Formula; Space group; Functional; Formation energy per atom [eV/atom]
CaCu5; P6/mmm; r2SCAN meta-GGA; -0.12
MnVO4; Imma; r2SCAN+U; -2.20
TaMo4; I4/mmm; r2SCAN meta-GGA; -0.12
Sb4O5Br2; P2_1/c; r2SCAN+rVV10; -1.30
MnGa2; P4/mmm; r2SCAN+rVV10; -0.17
HfSe2S; P-1; r2SCAN+rVV10; -1.27
Ba3NiO4; R-3; HSE06 hybrid DFT; -2.28
LuFe4Al8; I4/mmm; r2SCAN meta-GGA; -0.38
Ti3WMo2B4; Amm2; r2SCAN meta-GGA; -0.70
Mg2NiO3; C2/m; r2SCAN+U; -2.45
Ag2B2Te3Se; C2; r2SCAN meta-GGA; 0.08
Sr2GeO4; P-3m1; r2SCAN meta-GGA; -2.62
Li5Ba3Cu2; P4/mbm; r2SCAN meta-GGA; 0.04
CaSb2Te4; R-3m; r2SCAN meta-GGA; -0.60
PrNiIn4; Cmcm; r2SCAN meta-GGA; -0.47
ScTiAs; I4/mmm; r2SCAN meta-GGA; -1.11
BaCaBr4; P2/c; r2SCAN+rVV10; -2.40
Co2(CO3)(OH)2; P2_1/c; r2SCAN+U; -1.35
Tc2RuAl2B2; Cmmm; r2SCAN meta-GGA; -0.63
fresnoite-type Rb2V3O8; -; r2SCAN meta-GGA; -2.59
half-Heusler TiNiSb; -; DFT (PBEsol); -0.54
Fe2Sc2Te5; Cmc2_1; r2SCAN meta-GGA; -0.66
Y2Cu2Sn; Cmmm; r2SCAN meta-GGA; -0.51
Mg2Zn3SeS4; Cm; r2SCAN+rVV10; -1.20